With r2SCAN with spin-orbit coupling, by independent particles and with the shift to HSE06's gap, we obtain for LiCu4B10C10N10I5 in P1, no. 1 (gap: HSE06, wavelength: 589, thickness: 500) (remark: rough) an α at 589 nm with spin–orbit interaction of 6.38 per μm.
Calculations on the magnesium aluminum sulfide MgAl4S7 in F-43m, no. 216 with DFT (r2SCAN) yield an enthalpy of formation of -1.26 eV per atom.